DFT results

transition-state theory on HSE06-D3(BJ)//r2SCAN+rVV10 run on methylated amorphous SiO2 as a model for SiOCH, with 2.8 Si–CH3 nm⁻² and 1.4 OH nm⁻², reaction Mo(PhEt)2 → Mo(PhEt)* + PhEt (Mo(PhEt)2 = bis(ethylbenzene)molybdenum), 1.45 nm² periodic slab, gas held at 10 Pa (remark: r2SCAN+rVV10 missed its lab check on sticking probabilities; a higher saddle may lie on the way; a lower path may exist; an approximate top, which may be no true saddle; one patch of a glass that a learned potential made; the saddle covers only part of the step; the saddle may be that of another motion; the slab may have a lower form; with estimated vibrations) finished: lg(k/s⁻¹) for the reaction starting from the adsorbed state, 250 °C = -8.8